Computed values

| crystal | symmetry | case | theory | remark | work function [eV] |
|---|---|---|---|---|---|
| TiRuSi | - | film, in (001) orientation,, about 7 Å thick (on the ordered crystal's own axes), with Al for the outermost Si | PBEsol | - | 3.41 |
| Sr2Pt2Cd | Immm | (100) surface, 6.8 Å film | PBEsol | - | 3.26 |
| PdRu3 | Pm-3m, No. 221 | (111) surface plane, 4.4 Å film | PBE | - | 5.13 |
| BeNi3Al2 | - | film, in (010) orientation,, about 12 Å thick ({110} on the underlying cubic axes) | PBEsol | - | 4.71 |
| HfSe2 | - | P substituting for Se in a sheet, 5.56% P | LDA | doubtful | 5.82 |
| marcasite-type RuSb2 | - | (010) surface plane, 6.7 Å film | r2SCAN | - | 4.83 |
| ordered Sc0.5In0.5N | P4/mmm, No. 123 | (110) surface plane, 4.6 Å film | PBE | - | 3.86 |
| RuCoGeSi | P21, No. 4 | (100) surface plane, 13.9 Å film | r2SCAN | doubtful | 4.36 |